AgAuGa₂Te₈ in P-1 | r²SCAN | density of states N(E) averaged over approximately EF ± 0.4 eV 0.478 states/eV per atom
WCr₂PtC in P4/mmm | WC | density of states N(E) averaged over approximately EF ± 0.4 eV 0.876 states/eV per atom | largest local spin magnetic moment μ_spin 1.401 μ_B
ScMo₂AlIn₃ in Cm | HSE | density of states N(E) averaged over approximately EF ± 0.4 eV 0.415 states/eV per atom
ZrAlFe₃Co in R3m | r²SCAN (remark: not the ground state; doubtful) | density of states N(E) averaged over approximately EF ± 0.4 eV 0.839 states/eV per atom | largest local spin magnetic moment μ_spin 2.233 μ_B
Pb₃ZrTiRuO₉ in Amm2 | r²SCAN | density of states N(E) averaged over approximately EF ± 0.4 eV 0.120 states/eV per atom | spin polarization near the Fermi level -92.09 % | largest local spin magnetic moment μ_spin 1.213 μ_B
Y₃Sc₃AsSe₅ in Cm | GGA-PBEsol | density of states N(E) averaged over approximately EF ± 0.4 eV 0.492 states/eV per atom
Ta3CoAu2Zn6 in Cmmm | PBEsol+SOC (remark: not the ground state) | density of states N(E) averaged over approximately EF ± 0.4 eV 0.571 states/eV per atom | largest local spin magnetic moment μ_spin 1.203 μ_B | largest absolute orbital contribution to an atom's magnetic moment 0.095 μ_B
MnFeSn in Pnma | r²SCAN | density of states N(E) averaged over approximately EF ± 0.4 eV 0.456 states/eV per atom | spin polarization near the Fermi level -39.79 % | largest local spin magnetic moment μ_spin 3.766 μ_B
Re₂SSeTe₂ in P3m1 | rVV10 | density of states N(E) averaged over approximately EF ± 0.4 eV 0.916 states/eV per atom | Hill-averaged shear modulus GH 13.98 GPa | aggregate Young's modulus Y (VRH) 37.37 GPa | elastic stiffness coefficient c11 65.10 GPa | elastic stiffness coefficient c12 12.26 GPa | elastic stiffness coefficient c13 33.67 GPa
In₄Sn₄Bi₃Sb in P-43m | HSE (remark: doubtful) | density of states N(E) averaged over approximately EF ± 0.4 eV 0.340 states/eV per atom
FeB2 in P6/mmm | vdW-DF2 | density of states N(E) averaged over approximately EF ± 0.4 eV 0.651 states/eV per atom | spin polarization near the Fermi level -42.36 % | largest local spin magnetic moment μ_spin 0.620 μ_B
VTaS₄ in P2₁2₁2 | r²SCAN | density of states N(E) averaged over approximately EF ± 0.4 eV 0.656 states/eV per atom | ΔE relative to the P2/c configuration -0.56 meV per atom
Cu₇Ni in Fm-3m | optB88-vdW | density of states N(E) averaged over approximately EF ± 0.4 eV 0.367 states/eV per atom
Hf4Mn2Fe3Co3 in P-1 | HSE | density of states N(E) averaged over approximately EF ± 0.4 eV 0.329 states/eV per atom | spin polarization near the Fermi level 14.97 % | largest local spin magnetic moment μ_spin 3.214 μ_B
Pd₃O₈ in R-3 | vdW-DF2 | density of states N(E) averaged over approximately EF ± 0.4 eV 0.514 states/eV per atom
Ag₃InGa₂Se₆ in C2/m, +4.5% uniaxial deformation along [100] | GGA-PBEsol | density of states N(E) averaged over approximately EF ± 0.4 eV 0.308 states/eV per atom | strain energy 6.964 meV per atom | tension-positive uniaxial stress 2.382 GPa
PdNi₃ in Imm2, magnetic ordering: ferromagnetic | r²SCAN | density of states N(E) averaged over approximately EF ± 0.4 eV 1.193 states/eV per atom | spin polarization near the Fermi level -76.16 % | largest local spin magnetic moment μ_spin 0.815 μ_B
Nb₂VN₃ in Cm | optB86b-vdW | density of states N(E) averaged over approximately EF ± 0.4 eV 0.296 states/eV per atom
Ag₂PbS₃ in Cc | GGA-PBEsol | density of states N(E) averaged over approximately EF ± 0.4 eV 0.399 states/eV per atom
Ru₂Co₁₁NiZn₂ in I4/mmm, +2% (001) biaxial strain, out-of-plane dimension fixed | GGA-PBEsol | density of states N(E) averaged over approximately EF ± 0.4 eV 1.579 states/eV per atom | spin polarization near the Fermi level -29.53 % | largest local spin magnetic moment μ_spin 1.584 μ_B | average in-plane stress (tensile positive) 8.499 GPa
BaMoSbO₆ in P-31c | GGA-PBEsol | density of states N(E) averaged over approximately EF ± 0.4 eV 0.248 states/eV per atom
triiron boride in Pnma | EV93 | density of states N(E) averaged over approximately EF ± 0.4 eV 0.776 states/eV per atom | spin polarization near the Fermi level -20.13 % | largest local spin magnetic moment μ_spin 2.293 μ_B
TiNb2MoS8 in Imm2, at 0.5 GPa | LDA | density of states N(E) averaged over approximately EF ± 0.4 eV 0.659 states/eV per atom
Co6Mg3Al2Si in Immm | r²SCAN-L | density of states N(E) averaged over approximately EF ± 0.4 eV 0.508 states/eV per atom